First-principles data

crystal, symmetry, system, method, remark, result
Yb2Au3Sn2, C2/m, "neutral Sn vacancy (13-fold site), 42-atom cell", DFT (r2SCAN), -, mean radial displacement of the defect's first coordination shell (positive outward) -0.124 Å; displacement d_max of the most displaced host atom 0.725 Å
hexagonal Co₆ZrSi₄, P6̄m2, "neutral Co vacancy (12-fold site), 33-site supercell", DFT (r2SCAN), -, mean radial displacement of the defect's first coordination shell (positive outward) -0.017 Å; displacement d_max of the most displaced host atom 0.092 Å
tetragonal TiNbPdZn, P4mm, "neutral Zn antisite on the Nb site, 32-site supercell", DFT (r2SCAN), -, mean radial displacement of the defect's first coordination shell (positive outward) -0.033 Å; displacement d_max of the most displaced host atom 0.088 Å
tetragonal Nb₃W₂Mo, P4mm, "neutral W vacancy (14-fold site), 24-site supercell", DFT (r2SCAN), -, mean radial displacement of the defect's first coordination shell (positive outward) -0.017 Å; displacement d_max of the most displaced host atom 0.038 Å
trigonal Ti₂Sn₂SSe₇, P3m1, "neutral Se vacancy (site 3 of 7), 36-site supercell", r2SCAN+D3(BJ), -, mean radial displacement of the defect's first coordination shell (positive outward) 0.001 Å; displacement d_max of the most displaced host atom 0.623 Å
trigonal TaSn₂, P3₁12, "neutral Sn vacancy, 27-site supercell", DFT (r2SCAN), -, mean radial displacement of the defect's first coordination shell (positive outward) -0.036 Å; displacement d_max of the most displaced host atom 0.284 Å
rhombohedral KBiSTe, R3m, "neutral Bi antisite on the S site, 28-site supercell", DFT (r2SCAN), -, mean radial displacement of the defect's first coordination shell (positive outward) 0.196 Å; displacement d_max of the most displaced host atom 0.356 Å
tetragonal Y₂ZnSb₄, P4̄m2, "neutral Sb vacancy (site 2 of 3), 28-site supercell", DFT (r2SCAN), -, mean radial displacement of the defect's first coordination shell (positive outward) -0.047 Å; displacement d_max of the most displaced host atom 0.135 Å
PdAu7Ag4, P-1, "neutral Ag vacancy (next to 3 Ag and 9 Au), 24-atom cell", DFT (r2SCAN), -, mean radial displacement of the defect's first coordination shell (positive outward) -0.042 Å; displacement d_max of the most displaced host atom 0.084 Å
tetragonal MnCoPdNi, P4₂/mmc, "neutral Mn antisite on the Co site, 32-site supercell", DFT (PBEsol), -, mean radial displacement of the defect's first coordination shell (positive outward) 0.035 Å; displacement d_max of the most displaced host atom 0.104 Å
monoclinic Zr₂Mo₃Si₄, P2₁/c, "neutral Mo antisite on the Zr site, 36-site supercell", DFT (r2SCAN), -, mean radial displacement of the defect's first coordination shell (positive outward) -0.067 Å; displacement d_max of the most displaced host atom 0.130 Å
tetragonal MoCuAl₂, P4/mmm, "neutral Mo antisite on the Cu site, 32-site supercell", DFT (r2SCAN), -, mean radial displacement of the defect's first coordination shell (positive outward) 0.031 Å; displacement d_max of the most displaced host atom 0.088 Å
triclinic InGa₆Sb₇, P1, "neutral Ga vacancy (site 1 of 6), 28-site supercell", DFT (r2SCAN), -, mean radial displacement of the defect's first coordination shell (positive outward) -0.302 Å; displacement d_max of the most displaced host atom 0.405 Å
monoclinic Ba₃Au₂Ge₄, C2/m, "neutral Ge antisite on the Au site, 27-site supercell", DFT (r2SCAN), -, mean radial displacement of the defect's first coordination shell (positive outward) -0.015 Å; displacement d_max of the most displaced host atom 0.186 Å
tetragonal CuSnSb₂, I4̄2d, "neutral Cu vacancy, 32-site supercell", DFT (PBEsol), -, mean radial displacement of the defect's first coordination shell (positive outward) -0.328 Å; displacement d_max of the most displaced host atom 0.332 Å
orthorhombic Sc₄PtAu₃, Pmmm, "neutral Sc vacancy (next to 4 Au and 4 Pt), 32-site supercell", DFT (r2SCAN), -, mean radial displacement of the defect's first coordination shell (positive outward) 0.338 Å; displacement d_max of the most displaced host atom 0.687 Å
trigonal ZrSn₂Se₆, P3̄m1, "neutral Sn antisite on the Zr site, 36-site supercell", r2SCAN+D3(BJ), -, mean radial displacement of the defect's first coordination shell (positive outward) 0.029 Å; displacement d_max of the most displaced host atom 0.029 Å
monoclinic IrPd₃Ni₄Si₈, Cm, "neutral Ni vacancy (site 2 of 3), 32-site supercell", DFT (r2SCAN), -, mean radial displacement of the defect's first coordination shell (positive outward) -0.041 Å; displacement d_max of the most displaced host atom 0.212 Å
monoclinic HfNb₁₁, C2/m, "neutral Nb vacancy (site 5 of 5), 36-site supercell", DFT (r2SCAN), -, mean radial displacement of the defect's first coordination shell (positive outward) -0.036 Å; displacement d_max of the most displaced host atom 0.398 Å
trigonal Sr₂Ag₂PBi, P3m1, "neutral Ag antisite on the Bi site, 24-site supercell", DFT (r2SCAN), -, mean radial displacement of the defect's first coordination shell (positive outward) -0.094 Å; displacement d_max of the most displaced host atom 0.111 Å
monoclinic YSc₃Al₂N₆, P2/m, "neutral Sc vacancy (site 2 of 2), 24-site supercell", DFT (r2SCAN), -, mean radial displacement of the defect's first coordination shell (positive outward) 0.195 Å; displacement d_max of the most displaced host atom 0.226 Å
trigonal Hf₃S₄Te₂, P3m1, "neutral Hf vacancy (site 3 of 3), 36-site supercell", r2SCAN+D3(BJ), "doubtful: the cell, or its vacuum, may be too small for this result", mean radial displacement of the defect's first coordination shell (positive outward) -0.025 Å; displacement d_max of the most displaced host atom 0.377 Å
rhombohedral Ti₂WTa₂C₅, R3m, "neutral C vacancy (next to 3 Ti and 3 W), 40-site supercell", DFT (r2SCAN), -, mean radial displacement of the defect's first coordination shell (positive outward) 0.073 Å; displacement d_max of the most displaced host atom 0.075 Å
Be2HgZnS4, Cm, "neutral Be-on-Zn antisite, 32-atom cell", hybrid DFT (HSE06), -, mean radial displacement of the defect's first coordination shell (positive outward) -0.172 Å; displacement d_max of the most displaced host atom 0.184 Å
trigonal Au₄Ga₃Sn₃, P3m1, "neutral Ga antisite on the Au site (site 2 of 4), 40-site supercell", DFT (r2SCAN), -, mean radial displacement of the defect's first coordination shell (positive outward) 0.009 Å; displacement d_max of the most displaced host atom 0.196 Å
rhombohedral Hg₂Zn₅S₆Te, R3m, "neutral Zn vacancy (site 5 of 5), 42-site supercell", DFT (r2SCAN), -, mean radial displacement of the defect's first coordination shell (positive outward) -0.222 Å; displacement d_max of the most displaced host atom 0.283 Å
TlSe-type InGaSe2, I4/mcm, "neutral In vacancy, 32-atom cell", DFT (r2SCAN), -, mean radial displacement of the defect's first coordination shell (positive outward) -0.151 Å
monoclinic Y₃Sc₂AlN₆, C2/m, "neutral Y vacancy (site 1 of 2), 36-site supercell", DFT (r2SCAN), -, mean radial displacement of the defect's first coordination shell (positive outward) 0.160 Å; displacement d_max of the most displaced host atom 0.298 Å
tetragonal AlZrTaO₆, P4₂nm, "neutral Ta vacancy, 36-site supercell", DFT (r2SCAN), -, mean radial displacement of the defect's first coordination shell (positive outward) 0.197 Å; displacement d_max of the most displaced host atom 0.794 Å
orthorhombic ordered Mg₀.₂₅Hg₀.₇₅Te, Pmn2₁, "neutral Te antisite on the Hg site (site 2 of 2), 32-site supercell", hybrid DFT (HSE06), -, mean radial displacement of the defect's first coordination shell (positive outward) 0.184 Å; displacement d_max of the most displaced host atom 0.296 Å
monoclinic GaAl₇P₃As₅, Pm, "neutral Al vacancy (site 6 of 7), 32-site supercell", DFT (PBEsol), -, mean radial displacement of the defect's first coordination shell (positive outward) -0.137 Å; displacement d_max of the most displaced host atom 0.202 Å
trigonal MgZnMo₂N₄, P3̄m1, "neutral Mo vacancy, 32-site supercell", DFT (r2SCAN), -, mean radial displacement of the defect's first coordination shell (positive outward) 0.112 Å; displacement d_max of the most displaced host atom 1.270 Å